At the LAK on r2SCAN geometries level, S-doped 4H-SiC (P6₃mc, 3.0×10²¹ cm⁻³, 6.25% of Si sites substituted) (dopants: neutral and periodic, site: quasi-cubic, neighbors: 4 C, lattice: undoped r2SCAN, site symmetry: m, SOC: off) (remark: not checked against measurements) shows a shift upon doping of the 4th-lowest conduction-band-edge sublevel of 0.227 eV and a share of the conduction band edge spectral weight carried by its fourth-lowest sublevel of 13 %. At the HSE06 on r2SCAN geometries level, 3C-SiC:Ti (F-43m, [Ti] = 1.5×10²¹ cm⁻³, 3.12% of C sites) (ordered neutral dopants, r2SCAN lattice parameters of the pristine host, site symmetry 3m, spin-orbit coupling neglected) (remark: not checked against measurements; the conduction band edge is ill-defined) shows a shift upon doping of the 4th-lowest conduction-band-edge sublevel of 0.912 eV and a share of the conduction band edge spectral weight carried by its fourth-lowest sublevel of 9 %. According to LAK on r2SCAN+rVV10 geometries, the 2H polytype of WSe$_{2}$ (P63/mmc) with chlorine replacing 6.25% of the selenium (2.0×10²¹ dopant atoms per cm³) (bulk layered material, ordered neutral dopants, lattice constants fixed at pristine r2SCAN+rVV10 values, SOC neglected) (remark: not checked against measurements) has a shift on doping of the fourth-lowest level into which the conduction band edge splits (majority spin) of 0.589 eV and a spectral weight of the fourth-lowest level into which the conduction band edge splits (majority spin) of 8 %. According to LAK on r2SCAN+rVV10 geometries, the 2H polytype of WSe$_{2}$ (P63/mmc) with oxygen replacing 6.25% of the selenium (2.0×10²¹ dopant atoms per cm³) (bulk layered material, ordered neutral dopants, lattice constants fixed at pristine r2SCAN+rVV10 values, SOC neglected) (remark: not checked against measurements) has a shift upon doping of the 4th-lowest conduction-band-edge sublevel of 0.254 eV and a share of the conduction band edge spectral weight carried by its fourth-lowest sublevel of 19 %.